1. PdCu<sub>47</sub>Ge<sub>6</sub> [P1, No. 1], (001) face: the study of adsorption in HSE06 (starting from r²SCAN's structures) (remark: on one of two sides that nearly tie) HSE06 ΔE<sub>ads</sub>(H) 0.35 eV, HSE06 adsorption energy difference E<sub>ads</sub>(H) − E<sub>ads</sub>(CO) 0.86 eV